| Formula | Space group | System | Functional | Result |
|---|---|---|---|---|
| LiAgF4 | I4/mcm | - | HSE06 | calculated E_g^dir 3.16 eV; calculated E_g^SOC 3.07 eV |
| NpTe3 | P21/m | - | r²SCAN+rVV10 | magnetic moment 0.00 μ_B/atom |
| Mg23HgN16 | P1 | - | r²SCANh | calculated band gap 2.40 eV |
| Cs2(N3)Br | I4/mmm | (100) surface | r²SCAN+rVV10 | surface formation energy 0.22 J m⁻² |
| Al3F11 | P21/c | (0 0 1) surface | r2SCAN | surface formation energy 0.84 J m⁻² |
| HN2O2PRa2 | P212121 | (0 0 1) surface | band alignment in G0W0 (on r²SCAN's bands) | IP (G0W0, most stable surface) 3.57 eV; depth of the G0W0 quasiparticle conduction band edge below the vacuum level -1.27 eV |
| ZnIn6Al2SnN10 | P21 | - | r2SCAN | magnetic moment 0.00 μ_B/atom |
| IrLaRuSi2 | P4/nmm | - | r2SCAN | density ρ 9.20 g/cm³; crystal binding energy relative to isolated atoms 6.32 eV per atom; total density of states (TDOS) at E_F 0.517 per eV per atom |